Simulation summary

Cu vacancy in Cu6Hg3As4S12 (R3) (site 9b at 0.03 0.6 0) was studied in DD-RSH-CAM (remark: further charges may be stable), where its transition level (+/-) above Ev equals 0.06 eV and its transition level (+/-) below Ec equals 1.45 eV.
Bi-site Pb in monoclinic lanthanum bismuth telluride LaBi3Te6 (P2_1/m) (on the 2e position, fractional coordinates 0.6, 0.25, 0.15) was studied in r2SCAN+rVV10 with HSE06 band edges, where its acceptor ionization energy (0/-) equals 0.01 eV and its acceptor level (0/-) below Ec equals 1.12 eV.
Within r2SCAN+rVV10, the (110) surface of CaSn4Te5 (I4/mmm) (ending in CaSn4Te5 over CaSn4Te5) is found to have an outward relaxation of surface Ca atoms relative to the slab center of -0.11 Å, an outward relaxation of surface Sn atoms relative to the slab center of -0.14 Å and an outward relaxation of surface Te atoms relative to the slab center of 0.00 Å.
Within r2SCAN+rVV10 with HSE06 band edges, interstitial Sb in Sb2TeSe2 (R3m) (remark: further charges may be stable) is found to have a ZPL energy for hole capture by the +1 charge state of 0.38 eV, a lattice relaxation energy for hole capture by the +1 charge state of 0.22 eV, an average phonon energy for hole capture in charge state +1 of 12 meV, a Huang–Rhys factor S (lower bound, hole capture, q = +1) of 18.2 and a classical NMP hole-capture barrier (initial charge state +1) of 0.03 eV.
The (100) surface of rock-salt holmium monosulfide (HoS termination above HoS) was studied in r2SCAN meta-GGA, where its mean of the two principal surface stresses (tension positive) equals 1.8 N/m.
Within r2SCAN with HSE06 band edges, N vacancy in BeAl2SiN4 (I-42m) is found to have a number of unpaired electrons in the +3 charge state of 0.00, a number of unpaired electrons in the +2 charge state of 1, a number of unpaired electrons in the +1 charge state of 0.00 and a number of unpaired electrons in the 0 charge state of 1.
Within r2SCAN meta-GGA, the (110) surface of tetragonal barium strontium titanium oxide Ba3SrTi4O12 (I4mm) (half a plane of O termination above BaSrTi2O2, from the bulk band edges) is found to have a valence band maximum below the vacuum level of 6.2 eV.
Within HSE06 hybrid DFT, the complex formed by Al-site Zr and an Al monovacancy in AlN (aluminium nitride) (remark: shallow levels aren't counted) is found to have a highest stable charge state q_max of 2 e and a lowest stable charge state q_min of -2 e.
Within r2SCAN with HSE06 band edges, K on Ba's site in BaAl4S7 (Pmn21) (in the growth that favours it most) is found to have a defect formation energy at mid-gap of -0.37 eV.
The complex formed by a La monovacancy and a H interstitial defect in hexagonal lanthanum(III) oxide was studied in r2SCAN meta-GGA (remark: the host may rearrange around v_La–H_i(+1); the host may rearrange around v_La(0)), where its binding energy of the complex ((V_{La}–H_{i})[+] from V_{La}[0] + H_{i}[+], positive means attraction) equals 1.17 eV.
Within r2SCAN with HSE06 band edges, N on Sb's site in half-Heusler NbRuSb (F-43m) (in the growth that favours it most) is found to have a formation energy E_f of the defect with charge +1 for a Fermi level at the top of the valence band of 6.46 eV, a formation energy E_f of the defect with charge 0 for a Fermi level at the top of the valence band of 6.35 eV and a formation energy E_f of the defect with charge -1 for a Fermi level at the top of the valence band of 7.07 eV.
Within r2SCAN meta-GGA, the (110) surface of tetragonal GeV4Se8 (I-4m2) (2 Se termination above 2 Se and 2 V) is found to have an outward relaxation of surface Se atoms relative to the slab center of 0.06 Å.